Simulation summary

[r²SCAN] Na4Bi2HgO8 in P2/m: net spin moment = 0.00 μ_B/atom
[r²SCAN] SbZr in P63/mmc, no. 194: net spin moment = 0.00 μ_B/atom
[r²SCAN] BeO4RbV in F-43m, no. 216: net spin moment = 0.00 μ_B/atom
[PBE] KBr in P63/mmc: net spin moment = 0.00 μ_B/atom
[r²SCAN] N3PW in P-62m, no. 189 (remark: the magnetic order is undecided): net spin moment = 0.12 μ_B/atom
[r²SCANh] Al2Ge2Sr in P-3m1, no. 164: net spin moment = 0.00 μ_B/atom
[r²SCAN] CoMnSiTi in P42/mmc, no. 131: net spin moment = 0.00 μ_B/atom
[PBE] Co2HgO4 in Pmma, no. 51: net spin moment = 0.00 μ_B/atom
[r²SCAN] Fe2PRh in I-4, no. 82: net spin moment = 1.30 μ_B/atom
[r²SCAN] TaTcTi in P4mm, no. 99: net spin moment = 0.00 μ_B/atom
[r²SCAN+rVV10] Tl3TmTe6 in Cm (remark: 4f moments left out): net spin moment = 0.00 μ_B/atom
[PBEsol] C2Co2Y3 in I-4m2, no. 119: net spin moment = 0.00 μ_B/atom
[r²SCAN] BaO3Pu in Pnma, no. 62 (remark: the magnetic order is undecided): net spin moment = 0.80 μ_B/atom
[r²SCAN] HfTiBi in I4/mmm: net spin moment = 0.00 μ_B/atom
[r²SCAN+rVV10] Cl5Na4Tl in I4/m, no. 87: net spin moment = 0.00 μ_B/atom
[r²SCAN] LiV2Ru4As in P4/mmm: net spin moment = 0.00 μ_B/atom